Computed values

[DFT-r2SCAN] am-InGaZnO₄, Zn atom (with a share of the trapped electrons; neighbours O at 1.96 and 2.00 Å; nearest metal Ga at 2.49 Å; 1.65 Å from the defect) at an O vacancy (charge 0; the missing O was bonded to 2 Ga and 2 Zn; nearest metals Ga at 1.4 Å, Zn at 1.6 Å, Zn at 2.3 Å, Ga at 2.4 Å and Zn at 3.5 Å) (remark: not checked against measurements; a learned potential made the glass; with the core hole its sign may differ): initial-state Zn 1s binding-energy shift (relative to its element's mean in the defect-free film) = 0.91 eV, initial-state Zn 1s binding-energy shift (relative to the same atom without the defect) = 0.87 eV
[r²SCAN+rVV10] NH₂/H-terminated Si(100)-(2×1) (one of each per dimer, all NH₂ on the same side of the dimer row), band of the wag of NH2 bonded to Si (mixed with the Si-N stretch of NH2 bonded to Si; the lower in wavenumber of 2 such; one mode per cell) at the reacting site after the step N-H* + MoO2Cl2 → N-MoO2Cl* + HCl, 1.2 nm² surface cell (remark: the product may have lower forms): share of the named motion in the band = 65 %
[CCSD(T)//ωB97X-D3(BJ)] gas-phase dissociative ionization e⁻ + SiF3(OiPr) → SiF3 + OiPr⁺ (rearranged) + 2 e⁻ (remark: not checked against measurements): thermochemical threshold energy at 0 K = 11.24 eV
[DFT-r2SCAN] a-InGaZnO (In:Ga:Zn = 5:1:6), O atom (bonded to 2 In and 1 Ga at 1.84 to 2.16 Å), defect-free quenched configuration #4 (remark: such values missed their lab check; a learned potential made the glass): quadrupole coupling C_Q of ¹⁷O = 5.04 MHz, field-gradient asymmetry η = 0.46
[RPBE] Σ13 (111) twist grain boundary in fcc Al (remark: not checked against measurements): work of separation = 1.26 J/m²
[rev-vdW-DF2//r²SCAN+rVV10] clean (110) facet of W, reaction MoCl5 → MoCl4* + Cl* at a full inhibitor layer of butanethiol (bound by BuSH → C4H9* + S* + ½ H2; 2.7 per nm²), less one molecule per cell,, surface cell area 1.48 nm² (remark: not checked against measurements): reaction energy (from the separated reactants to the adsorbed products) = -5.29 eV
[BEEF-vdW on rescaled rev-vdW-DF2 geometries] hydrogen atom adsorbed on the (100) surface of copper, H coverage 1.7 atoms/nm², lowest-energy site (remark: the same calculation in rev-vdW-DF2 missed its lab check on pure metals): adsorption energy (H taken from gaseous ½ H2, negative if exothermic) = 0.13 eV
[r²SCAN-D4//PBE0-D3(BJ)] gas-phase reaction NbBr → Nb + Br (remark: not checked against measurements; spin-orbit coupling is treated only roughly): bond dissociation enthalpy at 298 K = 373.2 kJ/mol
[HSE06 ΔSCF on r²SCAN geometries] ordered Hf₀.₅Zr₀.₅O₂ (#7), pair made of Si incorporated on the Hf sublattice and H in an interstitial position, polar orthorhombic phase, Hf and Zr in alternate (001) planes, charge -1, atom: O with 1 Si at 1.66 Å and 2 Zr at 2.10 to 2.28 Å, 1.7 Å from the defect (remark: such values missed their lab check): core-level O 1s binding-energy shift (relative to the same site in the perfect crystal) = 1.00 eV, core-level O 1s binding-energy shift (relative to the mean over O's sites in the perfect crystal) = 0.76 eV
[B2GP-PLYP-D3(BJ)//ωB97X-D3(BJ)] gas-phase dissociative ionization e⁻ + Ni(CO)2(PMe3) → Ni(CO)2⁺ + PMe3 + 2 e⁻ (remark: not checked against measurements; the double hybrid and the other functionals disagree): thermochemical threshold energy at 0 K = 10.92 eV
[r²SCAN+rVV10//rev-vdW-DF2] H-elimination step cyclo[CH₂CH₂CH₂CHCH]* → cyclo[CH₂CH₂CHCHCH]* + H* on an IrAl(110) slab with Al/Ir termination (remark: not checked against measurements): reaction energy (each species adsorbed separately) = -0.12 eV
[r²SCAN+rVV10] H-covered Si₀.₅Ge₀.₅(100) surface (2×1, 1 H on each dimer atom), etch step (*Si)GeH3 + *Si-H → *Si + *Si + GeH4(g) (GeH4 leaving, with a neighbour's H; once the site has reacted with 2 H2), four-coordinate Ge site, Ge-H = 1.53/1.53/1.54 Å and Ge-Si = 2.39 Å in the initial state, 2.39 Å bond dissociates, 1.22 nm² periodic cell (remark: may include the relief of strain in an etched pit; one random arrangement of the alloy): zero-point correction to the reaction energy (to the separated products) = -0.08 eV
[LAK on r²SCAN geometries] amorphous In-Ga mixed oxide with a molar In-to-Ga ratio of 1:5, O atom (bonded to 3 Ga; 3.69 Å from the defect) at interstitial H (charge -1; as H on metal; nearest metals Ga at 1.5 Å, Ga at 2.8 Å, Ga at 3.1 Å, Ga at 3.3 Å and In at 3.4 Å) (remark: such values missed their lab check; a learned potential made the glass; usually not the lowest form at this charge): quadrupole coupling C_Q of ¹⁷O = 5.19 MHz
[r²SCAN+rVV10] a-SiO₂ with Si-CH₃ species at an areal density of 4.1 nm⁻², etch step (*O)2Si(CH3)2 + HF(g) + H2O(g) → (*O)SiF(CH3)2 + *OH + H2O(g) (HF breaking the Si-O back bond, with H2O as the proton's relay), central Si with r(Si–O) = 1.64, 1.65 Å and r(Si–C) = 1.84, 1.85 Å before reaction, scissile bond 1.65 Å, A_cell = 1.45 nm² (remark: may include the release of crowding strain; one patch of a glass that a learned potential made; one site of one small amorphous model): zero-point correction to the reaction energy (from the separated reactants to the separated products) = 0.05 eV
[transition-state theory on HSE06-D3(BJ)//r²SCAN+rVV10] Cu2O(100) with 5.6 bridging OH per nm² (a model of copper's native oxide), reaction BuSH → SBu* + H* (by S-H scission; BuSH = butanethiol), 1.43 nm² cell, gas at 10 Pa (remark: r2SCAN+rVV10 missed its lab check on sticking probabilities; the product can fall back, so it assumes a further step that takes 1 s; with estimated vibrations): log10 of the net rate per site in s⁻¹, ignoring competing reactions (150 °C) = 0.8, log10 of the net rate per site in s⁻¹, ignoring competing reactions (250 °C) = 0.5, log10 of the net rate per site in s⁻¹, ignoring competing reactions (350 °C) = 0.3, log10 of the net rate per site in s⁻¹, ignoring competing reactions (450 °C) = -0.6
[ωB97X-D3(BJ)] exit-channel complex of the gas-phase MoO₂F₂ + Al(CH₃)₃ → MoO₂(CH₃)F + Al(CH₃)₂F ligand exchange, calculated as a singlet: Al-F distance (bond that the reaction forms) = 1.79 Å, Al-F Mayer bond order (bond that the reaction forms) = 0.64
[HSE06+rVV10 on r²SCAN+rVV10 geometries] one Fe atom on a free-standing octahedral (1T) PtS₂ monolayer missing one S atom from the upper face and a nearest S atom from the lower face (remark: the same calculation in r2SCAN+rVV10 missed its lab check; the empty opening is metastable; a lower state that displaces an atom of the sheet isn't counted): binding energy (at its deepest site, against the free atom, positive if bound) = 4.06 eV, energy relative to an adatom on the pristine sheet (at its deepest site) = -2.47 eV
[r²SCAN+rVV10] clean (110) facet of Mo, reaction Ru(EtCp)2 → C14H17Ru* + H* (by C-H scission; Ru(EtCp)2 = bis(ethylcyclopentadienyl)ruthenium) at a full inhibitor layer of trimethoxy(propyl)silane (bound by Si(nPr)(OMe)3 → SiC5H13O2* + CH2O* + ½ H2; 2.0 per nm²), less one molecule per cell,, surface cell area 1.54 nm² (remark: not checked against measurements): transition-state energy (relative to the separated reactants) = -1.73 eV, activation barrier (from the adsorbed state) = 0.03 eV, shift of the transition-state energy by the inhibitor (inhibited less uninhibited surface, each at its best site) = 1.36 eV, reaction energy (from the separated reactants to the adsorbed products) = -2.93 eV
[optB88-vdW//rev-vdW-DF2] reaction 7 Al(CH3CH(CH2)CH3)3(g) + TiBr4(g) → Al3Ti(s) + 4 Al(CH3CH(CH2)CH3)2Br(g) + 13 CH3C(CH2)CH3(g) + 13/2 H2(g) (remark: this method missed its lab check, putting depositions too far uphill): electronic reaction energy = 8.09 eV, reaction free energy with each gas at 1 bar (200 °C) = -4.79 eV, reaction free energy with each gas at 1 bar (300 °C) = -7.09 eV, reaction free energy with each gas at 1 bar (400 °C) = -9.39 eV
[HSE06 on r²SCAN+rVV10 geometries] Zr-doped rocksalt AlN with Zr on 18.8% of cation sites and charge-compensating cation vacancies on 6.25%, stress-free, Al₃₆Zr₉N₄₈ SQS supercell, one configuration (remark: this method missed its lab check): computed band gap (counting any defect levels) = 2.8 eV
[r²SCAN-D4//ωB97X-D3(BJ)] the gas-phase dissociation GeH(OMe) → Ge(OMe) + H (remark: not checked against measurements): bond dissociation energy at 0 K = 2.83 eV
[r²SCAN + T-matrix and Boltzmann transport] ZB InAs, B incorporated on the In sublattice, 1e20 neutral defects per cm³ at 300 K, in the relaxation time approximation (remark: this method missed its lab check; the host's gap nearly or wholly closes in this functional): phonon frequency (below which 50% of the heat is carried) = 0.96 THz, phonon mean free path (below which 50% of the heat is carried) = 400 nm
[LAK on r²SCAN geometries] a-InGaZnO (In:Ga:Zn = 4:2:3), O atom (bonded to 2 In, 1 Ga and 1 Zn; 2.77 Å from the defect) at an O vacancy holding one H (charge -1; as H on metal; the missing O was bonded to 1 In, 1 Ga and 2 Zn; nearest metals Zn at 1.6 Å, In at 2.0 Å, In at 2.2 Å, Zn at 2.3 Å and Ga at 3.0 Å) (remark: such values missed their lab check; a learned potential made the glass; it may ionize in a larger cell; metals trap two of the electrons, and in HSE06 such forms are almost never as stable as charge +1): quadrupole coupling C_Q of ¹⁷O = 1.74 MHz
[rev-vdW-DF2] elementary step Al(acac)(N(CH₃)₂)2* → Al(acac)(N(CH₃)₂)* + N(CH₃)₂* over Al₃Sc(111) with mixed Al/Sc termination, acac: acetylacetonate (remark: this method missed its lab check): activation barrier from the adsorbed reactant = 0.87 eV, energy of the transition state relative to the gas-phase reactant = -1.16 eV